DFT results

## Nb36GaSi23 (101) surface (Pmm2, orthorhombic)
r2SCAN meta-GGA results
surface energy: 2.40 J/m2

## wurtzite ZnO, interstitial Cu atom (Cu_i)
a hydrogen-like model (on r2SCAN's band mass) results
remark: a hydrogen-like estimate
defect's donor level by DD-RSH-CAM, below the conduction-band bottom: 0.03 eV